Simulation summary

Calculations on the (001) surface of V4CuTe8 in F-43m (10.7 Å film) with r²SCAN yield a mean nearest-neighbour distance of 2.613 angstrom, a slab thickness between the outermost nuclei of 8.575 angstrom and a shortest interatomic contact of 2.562 angstrom.

With GAM, we obtain for the (100) surface of WRh8 in I4/mmm (8.1 Å film) (remark: doubtful: it includes the strain energy of another functional's geometry) a surface formation energy of 2.42 J/m^2.

Calculations on Cr incorporated on the Mn sublattice in Co$_{2}$MnGe in Fm$\bar{3}$m, no. 225 (with 25% chromium) with GGA-PBEsol yield a density of states within about 0.4 eV of the Fermi energy of 0.499 states/eV per atom, a spin polarization ratio near the Fermi energy of 63.58 %, a total spin magnetic moment of the cell of 19 μ_B and a largest on-site spin moment of 2.996 μ_B.

With GGA-PBEsol, we obtain for a neutral Sc-on-In antisite (12-fold site) in In$_{5}$AuSc in P4/mmm, no. 123 (28 atoms per supercell) a density of states within about 0.4 eV of the Fermi energy of 0.470 states/eV per atom.

With HISS, we obtain for a neutral Si-on-Cu antisite (next to 2 Cu and 1 Si) in Cu$_{4}$Ca$_{3}$Si$_{2}$ in C2/m, no. 12 (27 atoms per supercell) a density of states within about 0.4 eV of the Fermi energy of 0.292 states/eV per atom.

With GGA-PBEsol, we obtain for BiY$_{4}$Te$_{3}$(100) surface in I4/mmm, no. 139 (thickness t = 6.1 Å) (remark: doubtful) a density of states within about 0.2 eV of the Fermi energy of 0.550 states/eV per atom.

Calculations on PdVNb$_{6}$(100) surface in I4/mmm, no. 139 (thickness t = 6.9 Å) with SG4 (remark: doubtful: it includes the strain energy of another functional's geometry) yield a surface formation energy of 2.48 J/m^2.

Calculations on SnSi$_{2}$Ge$_{3}$ in P$\bar{4}$m2, no. 115 with HSE06 yield a calculated largest energy gap near the Fermi level of 0.563 eV and a calculated energy of the lowest unoccupied state relative to the highest occupied state of 0.563 eV.

Calculations on Na incorporated on the Pb sublattice in lead(IV) oxide (PbO$_{2}$) in Pnma, no. 62 (on 1 of 8 sublattice sites) with r2SCAN+SOC yield a density of states within about 0.4 eV of the Fermi energy of 0.926 states/eV per atom.

With WC, we obtain for P incorporated on the C sublattice in RbCN$_{4}$HO in P$\bar{1}$, no. 2 (on 1 of 6 sublattice sites) a total spin magnetic moment of the cell of 1 μ_B and a largest on-site spin moment of 0.124 μ_B.

Calculations on CoIr$_{8}$(100) surface in I4/mmm, no. 139 (thickness t = 8.0 Å) with LDA yield a calculated band gap of 0.00 eV.

Calculations on a neutral native Zr interstitial in Al$_{8}$CoZr$_{2}$ in P4/mmm, no. 123 (33 atoms per supercell) with r²SCAN yield a density of states within about 0.4 eV of the Fermi energy of 0.381 states/eV per atom.

With GGA-PBEsol, we obtain for the (11-20) surface of In3Cu2Co2Sb3 in P3m1 (8.3 Å film) a density of states within about 0.2 eV of the Fermi energy of 0.595 states/eV per atom.

With optPBE-vdW, we obtain for W substituting for Nb (site 3 of 3) in 4H-NbSe2 in P-6m2 (1 in 12) a density of states within about 0.4 eV of the Fermi energy of 0.730 states/eV per atom.

Calculations on ordered InP$_{0.25}$As$_{0.25}$Sb$_{0.5}$(11$\bar{2}$0) surface in P3m1, no. 156 (thickness t = 11.0 Å) with optB88-vdW yield a calculated minimum direct band gap of 0.609 eV.

Calculations on AlCu$_{4}$Y$_{2}$Ge$_{3}$ in C222, no. 21 with v2-sregTM yield a density of states within about 0.4 eV of the Fermi energy of 0.317 states/eV per atom.

With GGA-PBEsol, we obtain for Mo$_{5}$Ta$_{7}$W$_{4}$ in P$\bar{4}$3m, no. 215 an enthalpy of formation of -0.14 eV atom⁻¹.

With rVV10, we obtain for Bi3SbSe4Cl4 in Cm a m$_{h}$* (harmonic average over directions) of 0.701 m_e, a G$_{VRH}$ of 11.67 GPa, a modulus of elasticity (Hill average) of 30.17 GPa, a Γ-point frequency of the computational cell's topmost phonon branch of 189.4 cm⁻¹, a ΔH$_{mix}$ relative to SbSeCl (P21/m) and BiSeCl (P21/m) of -2.151 meV atom⁻¹ and a ν$_{H}$ of 0.292.

Calculations on AlIn$_{2}$As$_{3}$(110) surface in Cmc2$_{1}$, no. 36 (thickness t = 8.2 Å) with r²SCAN yield a surface formation energy of 0.58 J/m^2.

Calculations on D022 vanadium trialuminide(100) surface (thickness t = 5.6 Å) with GGA-PBEsol yield a WF of 4.49 eV.

With r²SCAN, we obtain for Ta4CoRu7Al4 in P-43m a net spin moment of 0.06 μ_B/atom.

With HSE12s, we obtain for CoFe$_{5}$ in P2/m, no. 10 (remark: doubtful: the cell isn't fully relaxed) a net spin moment of 2.94 μ_B/atom.

With r2SCAN+SOC, we obtain for the (010) surface of PbCd2SeTe2 in Cm (6.8 Å film) (remark: doubtful: it includes the strain energy of another functional's geometry) a surface formation energy of 0.24 J/m^2.

With r²SCAN, we obtain for a neutral In vacancy defect (site 1 of 8) in ordered InP$_{0.5}$As$_{0.375}$Sb$_{0.125}$ in P3m1, no. 156 (48 atoms per supercell) a calculated energy of the lowest unoccupied state relative to the highest occupied state of 0.000 eV.